4H-carborundum, (Si_C + Si_C) complex, 4H polytype, charge +1, spin 1/2, on the hexagonal site of C and the hexagonal site of C, about Cs symmetry, nucleus: Si with 4 Si at 2.17 to 2.22 Å, part of the defect and with the most spin, mean of 2 alike | r2SCAN on HSE06 geometries (remark: the isotropic part lacks core polarization) | A_iso(²⁹Si): -42.5 MHz | axial spin-dipolar term b of the ²⁹Si A-tensor (A∥ = a_iso + 2b): -26.9 MHz
zirconium(IV) silicate [No. 141], (La_Zr + La_Zr) complex, charge -1, spin 1/2, about Cs symmetry, nucleus: Si with 4 O at 1.60 to 1.62 Å, 1.62 Å from the atom with the most spin | PBEsol on HSE06 geometries (remark: the isotropic part lacks core polarization) | A_iso(²⁹Si): 14.6 MHz | axial spin-dipolar term b of the ²⁹Si A-tensor (A∥ = a_iso + 2b): -0.35 MHz
diamond cubic Si [Fd-3m], Bi on Si's site next to Pt on Si's site, charge 0, spin 1/2, about Cs symmetry, nucleus: Si with 3 Si at 2.34 Å and 1 Bi at 2.62 Å, 4.34 Å from the atom with the most spin, mean of 2 alike | r2SCAN on HSE06 geometries (remark: the ground state is unsure; the isotropic part lacks core polarization) | A_iso(²⁹Si): -13.7 MHz | axial spin-dipolar term b of the ²⁹Si A-tensor (A∥ = a_iso + 2b): -4.89 MHz
α-aluminum(III) oxide [No. 167], (Si_Al + Va_Al) complex, charge -1, spin 1/2, about C1 symmetry, nucleus: Si with 6 O at 1.75 to 1.88 Å, part of the defect, 7.92 Å from the atom with the most spin | DD-PBE0 on HSE06 geometries (remark: the isotropic part lacks core polarization) | A_iso(²⁹Si): 0.16 MHz | axial spin-dipolar term b of the ²⁹Si A-tensor (A∥ = a_iso + 2b): -0.10 MHz
α-quartz SiO2 [P3221], S on O's site next to a vacancy of O, charge +1, spin 1/2, about C1 symmetry, nucleus: Si with 3 O at 1.61 to 1.62 Å and 1 S at 2.10 Å, 3.45 Å from the atom with the most spin | hybrid DFT (HSE06) (remark: this charge is never the stable one; the isotropic part lacks core polarization) | A_iso(²⁹Si): -31.7 MHz | axial spin-dipolar term b of the ²⁹Si A-tensor (A∥ = a_iso + 2b): -2.21 MHz
hafnon (hafnium(IV) silicate), (P_Si + Si_Hf) complex, charge 0, spin 1/2, about C1 symmetry, nucleus: Si with 3 O at 1.75 to 1.78 Å, part of the defect and with the most spin | DD-PBE0 on HSE06 geometries (remark: the isotropic part lacks core polarization) | A_iso(²⁹Si): -2663 MHz | axial spin-dipolar term b of the ²⁹Si A-tensor (A∥ = a_iso + 2b): -46.9 MHz
β-trisilicon tetranitride, Bi_Si, charge 0, spin 1/2, about Cs symmetry, nucleus: Si with 4 N at 1.69 to 1.76 Å, 1.69 Å from the atom with the most spin, mean of 2 alike | r2SCAN on HSE06 geometries (remark: this charge is never the stable one; the isotropic part lacks core polarization) | A_iso(²⁹Si): 9.06 MHz | axial spin-dipolar term b of the ²⁹Si A-tensor (A∥ = a_iso + 2b): -0.93 MHz
zinc blende SiGe, (P_Ge + O_i) complex, an ordered alloy, charge 0, spin 1/2, about Cs symmetry, nucleus: Si with 4 Ge at 2.40 to 2.41 Å, 5.94 Å from the atom with the most spin, mean of 2 alike | PBEsol on HSE06 geometries (remark: this charge is never the stable one; probably depends on the cell's size; sensitive to the k-mesh; the isotropic part lacks core polarization) | A_iso(²⁹Si): -15.6 MHz | axial spin-dipolar term b of the ²⁹Si A-tensor (A∥ = a_iso + 2b): -0.69 MHz
monoclinic zirconium(IV) oxide [No. 14], (F_O + Si_Zr) complex, charge 0, spin 1/2, on the O site with 4 Zr at a mean 2.21 Å, about C1 symmetry, nucleus: Si with 3 O at 1.66 to 1.68 Å, part of the defect and with the most spin | r2SCAN on HSE06 geometries (remark: this charge is never the stable one; the isotropic part lacks core polarization) | A_iso(²⁹Si): -1575 MHz | axial spin-dipolar term b of the ²⁹Si A-tensor (A∥ = a_iso + 2b): -60.4 MHz